Calculated properties

We ran DFT (PBEsol) on trigonal MgCd5S5Se in P3m1, no. 156 and found that its formation energy from the elements is -0.74 eV atom⁻¹.
We ran DFT-LDA on trigonal CV2 in P-3m1, no. 164 (remark: doubtful: it includes the strain energy of another functional's geometry) and found that its formation energy from the elements is -0.52 eV atom⁻¹. In the lab, CV2 (β, hexagonal, P63/mmc) shows a formation enthalpy of -147.4 kJ/mol (298 K).
When monoclinic Fe7ScO12 in Cm, no. 8 is calculated with PBE+U, the formation energy from the elements is -1.83 eV atom⁻¹.
We ran rSCAN on trigonal ReWS2Se2 in P-3m1, no. 164 (remark: doubtful: it includes the strain energy of another functional's geometry) and found that its formation energy from the elements is -0.50 eV atom⁻¹.
When Li2VS2 in P-4m2 is calculated with DFT (PBE), the formation energy from the elements is -0.95 eV atom⁻¹.
We ran MACE-MPA-0 (machine-learned potential) on orthorhombic Zr5SnBa4O15 in Cmmm, no. 65 and found that its formation energy from the elements is -3.19 eV atom⁻¹.
We ran r2SCAN meta-GGA on monoclinic NbTa2VO8 in Pm, no. 6 (remark: doubtful: it includes the strain energy of another functional's geometry) and found that its formation energy from the elements is -2.88 eV atom⁻¹.
We ran DFT (PBE) on trigonal ordered Sn0.125Si0.875C in P3m1, no. 156 and found that its formation energy from the elements is -0.06 eV atom⁻¹.
When orthorhombic HfMoS4 in Cmmm, no. 65 is calculated with PET-OMAD-S (machine-learned potential), the formation energy from the elements is -0.94 eV atom⁻¹.
When rhombohedral ordered InGa0.5Al0.5S3 in R3, no. 146 (88% unlike-species pairs, R3 ordering) is calculated with r2SCAN meta-GGA (remark: doubtful: it includes the strain energy of another functional's geometry), the formation energy from the elements is -0.83 eV atom⁻¹.
When a freestanding sheet of ordered Mo0.75W0.25S2 is calculated with DFT (PBE), the formation energy from the elements is -0.71 eV atom⁻¹.
When trigonal GST124 is calculated with r²SCAN+rVV10, the formation energy from the elements is -0.10 eV atom⁻¹. In the lab, it shows a formation enthalpy of -79.14 kJ/mol, or -0.1172 eV/atom (layered tetradymite-like, 298 K, silver-saturated, extrapolated from 455-505 K, EMF of galvanic cells).
We ran PET-OMAD-S (machine-learned potential) on orthorhombic NbV3C3Si in Immm, no. 71 and found that its formation energy from the elements is -0.07 eV atom⁻¹.
We ran DFT (PBEsol) on tetragonal ordered Hf0.25Ti0.75S2 in P-4m2, no. 115 (remark: doubtful: it includes the strain energy of another functional's geometry) and found that its formation energy from the elements is -1.09 eV atom⁻¹.
When orthorhombic TaY3O7 in Cmcm, no. 63 is calculated with DFT (PBEsol), the formation energy from the elements is -3.53 eV atom⁻¹.
We ran DFT (PBE) on trigonal Ir3Co7 in P3m1, no. 156 and found that its formation energy from the elements is 0.05 eV atom⁻¹.